Computed values

## cubic BAs [F-43m], vacancy of As next to interstitial H, charge +1, C3v symmetry, local vibrational mode: the 3rd highest of 3 found about its light atoms, mostly of atoms other than the defect's H, in a phonon gap
r²SCAN results
fraction of the mode's kinetic energy on a B atom 1.20 Å from the defect's H atom: 0.79
fraction of the mode's kinetic energy localized on the defect's H atom: 0.07

## Li_Zr in a-Ru50Zr50, avg. over sites
RPBE on r2SCAN geometries results
remark: not checked against measurements; a learned potential made the glass; only 1 site gave a value; sites were chosen for an easy hop of the host's atom
vacancy binding energy, Eb, with a neighbouring Zr vacancy (positive if attractive): -0.02 eV